First-principles data

formula  space group  functional  result
GaNbO4  Pnc2  DFT-r2SCAN  powder SHG coefficient 1.67 pm/V; d$_{max}$ for E(2ω) ∥ E(ω) 3.52 pm/V; Miller's rule coefficient Δ 0.025 pm/V
tetragonal GeS$_{2}$  I$\bar{4}$2d  DFT-r2SCAN  powder SHG coefficient 18.3 pm/V; d$_{max}$ for E(2ω) ∥ E(ω) 25.0 pm/V; Miller's rule coefficient Δ 0.228 pm/V
hexagonal CsCdBr$_{3}$  -  r2SCAN+rVV10  powder SHG coefficient 0.00 pm/V; d$_{max}$ for E(2ω) ∥ E(ω) 0.00 pm/V
TeSe2O6  R3  DFT-r2SCAN  powder SHG coefficient 3.67 pm/V; d$_{max}$ for E(2ω) ∥ E(ω) 5.15 pm/V; Miller's rule coefficient Δ 0.061 pm/V